First-principles data

TaWB2 (I41md) by DFT (r2SCAN) -> shear modulus 223 GPa, Young's modulus 547 GPa
BaNiO2 (Cmcm), temperature: 600, bands: hse06, carriers: holes, doping: 19 by perturbation theory (r²SCAN+U) -> electronic permittivity, as AMSET was given it 4.6